DFT results

formula & case & functional & remark & nuclear quadrupole coupling constant C_Q of ⁶⁷Zn [MHz] \\
\hline
amorphous phase of InGaZnO₄ (3 K/ps quench) & Zn atom (bonded to 4 O; 3.34 Å from the defect) at interstitial H (charge -1; as H on metal; nearest metals Zn at 1.7 Å, Ga at 1.8 Å, Ga at 3.0 Å, Zn at 3.3 Å and Ga at 3.3 Å) & HSE06 on r2SCAN geometries & such values missed their lab check; a learned potential made the glass; usually not the lowest form at this charge; includes a lasting rearrangement of the glass & 23.6 \\